When an O atom (bonded to 1 In, 1 Ga and 1 Zn at 1.81 to 2.09 Å) in amorphous InGaZnO<sub>4</sub> with a low mass density of 5.24 g cm⁻³ (sample 5, generated by quenching, no defect introduced) is calculated with HSE06 on r²SCAN geometries (remark: such values missed their lab check; a learned potential made the glass), the electric quadrupole coupling constant C_Q of the O-17 nucleus is 4.39 MHz.